| crystal | space group | system | method | mean electron effective mass [electron masses] | experimental value |
|---|---|---|---|---|---|
| AgGaO2 | Pna21 | - | HSE06 with spin-orbit coupling where it matters, over all directions | 0.28 | - |
| TlSc3(BO3)4 | R32 | - | r²SCAN+rVV10 | 0.77 | - |
| Ba5(AsO4)3F apatite | - | carriers: electrons | HSE06 with spin-orbit coupling where it matters, over all directions | 0.45 | - |
| PbAs2O6 | C2/c | - | HSE06 with spin-orbit coupling where it matters, over all directions | 0.68 | - |
| Sr3As2S6 | R3c | - | r²SCAN, over all directions | 1.74 | - |
| NaAgSc2O4 | P2/m | - | r²SCAN+rVV10 | 0.46 | - |
| rock-salt burnt lime | Fm-3m | - | HSE06 with spin-orbit coupling where it matters, over all directions | 0.55 | CaO (phase not stated): electron mass = 0.68 m_e (700 to 800 K, polaron, Hall mobility) |
| Sr15SnW8O40 | P1 | carriers: both | HSE06 with spin-orbit coupling where it matters, over all directions | 2.83 | - |
| MgGeTeO6 | P42nm | - | r²SCAN+rVV10 | 0.34 | - |
| Cd(OH)F (cadmium hydroxide fluoride) | P63mc | - | r²SCAN+rVV10, without spin-orbit coupling, over all directions | 0.39 | - |
| Mg4ZnS5 | P21 | - | r²SCAN, without spin-orbit coupling, over all directions | 0.28 | - |
| Ca3Mn2(CN2)5 | C2/m | - | r²SCAN+rVV10 | 2.00 | - |
| CaScAl3O7 | P21 | - | HSE06 with spin-orbit coupling where it matters, over all directions | 0.51 | - |
| Ca3As2S6 | P-1 | - | r²SCAN, over all directions | 0.91 | - |
| InGeAsO6 | P-31c | - | r²SCAN+rVV10 | 0.26 | - |
| ScAlTeO6 | P42nm | - | r²SCAN+rVV10 | 0.66 | - |
| CsGaSe2 | C2/c | - | r²SCAN, without spin-orbit coupling, over all directions | 0.82 | - |
| LiBaTeI | P-3m1 | - | r²SCAN+rVV10 | 0.66 | - |
| Zn4Be6Ge3Si7N20 | P21 | - | HSE06 with spin-orbit coupling where it matters | 0.62 | - |
| rock-salt magnesium selenide | Fm-3m | carriers: both | HSE06 with spin-orbit coupling where it matters, over all directions | 0.29 | - |
| SbO(SO4)F | P21/c | - | r²SCAN+rVV10 | 0.64 | - |
| SrCa4O5 | I4/m | - | r²SCAN, without spin-orbit coupling, over all directions | 0.57 | - |
| K2VTe3O12 | R-3m | - | r²SCAN+rVV10 | 1.19 | - |
| Y2Si3O9 | P63/mcm | - | HSE06 with spin-orbit coupling where it matters, over all directions | 0.58 | - |